DFT results

- B5NP4 (Cm, monoclinic), [010] axis strained uniaxially by -2%: PBEsol harmonic average of the effective mass of holes over crystal directions 0.288 m_0, strain-induced change in total energy 5.449 meV atom⁻¹, tension-positive uniaxial stress -8.438 GPa
- WVSiN (Pmm2, orthorhombic): SevenNet-0 (machine-learned potential) lowest Γ-point phonon frequency excluding acoustic modes (imaginary reported as negative) 87.86 cm-1
- GeSi4 (R3m), -1.5% uniaxial strain along [11-20]: PBEsol strain-induced change in total energy 2.249 meV atom⁻¹, tension-positive uniaxial stress -2.368 GPa
- Zr2MoN3 (I4/mmm, tetragonal): PBEsol atomic volume 11 A^3/atom
- InSb (F-43m, cubic), in the unit cell of GaSb: HSE06+D3(BJ)-ATM+SOC computed E_g (direct) 1.440 eV [lab value: unstrained InSb (sphalerite, F-43m): band gap 0.18 eV (at Γ)]
- PbCdTe2 (R-3m, rhombohedral): PET-OMAD-S (machine-learned potential) elastic stiffness constant C44 24.58 GPa, Poisson's ratio from the Hill-averaged bulk and shear moduli 0.299, polycrystalline longitudinal elastic wave velocity v_l 3.010 km s⁻¹, polycrystalline transverse sound velocity 1.611 km s⁻¹, θ_D from elastic constants 172.5 K
- wurtzite CdSe (P63mc): PBEsol (remark: without LO-TO splitting) highest optical phonon frequency at Γ 185 cm-1
- W2Te3S, sheet, +3% biaxial strain in its plane: LDA computed electronic band gap 0.9 eV
- Pt4Tl2Bi3Cl3, ultrathin sheet: HSE06@PBE (remark: doubtful) ionization potential (IP) 5.7 eV
- InAg3O2 (Pmma): PBE formation energy per atom -0.2 eV per atom
- ordered PbGe0.25Sn0.75 (P2, monoclinic), [001] axis strained uniaxially by -1%: LAK electronic DOS in a window of about ±0.2 eV centered on the Fermi energy 0.140 states/eV per atom
- ordered Mg0.4Zn0.6O (Imm2, orthorhombic), (001)-plane biaxial strain: -1%: PBEsol atomic volume 12 A^3/atom
- CuPdAgIn (F-43m): PBE computed electronic band gap 0.0 eV
- AuCrS2 (R-3m, rhombohedral): PBE effective mass of electrons 0.55 m_0
- In2GaAs3 (I-4m2): PBEsol bulk modulus B 59 GPa
- SbVSe4 (P-6m2, hexagonal): LDA electronic DOS in a window of about ±0.2 eV centered on the Fermi energy 0.476 states/eV per atom, spin polarization around the Fermi energy -27.19 %, maximum atom-resolved spin moment 1.094 Bohr magnetons